Computed values

Y3TaO7 in C2221 (-2% uniaxial strain along [010]) was studied in HSE06@PBE, where its theoretical bandgap equals 5.52 eV.
Mg₃Al₂N₄ in C2/c, monoclinic (uniaxial strain ε = +1.5% along [001]) was studied in PET-MAD-S 1.6 (machine-learned potential), where its energy relative to the unstrained structure equals 1.068 meV atom⁻¹ and its uniaxial stress (tension positive) equals 2.141 GPa.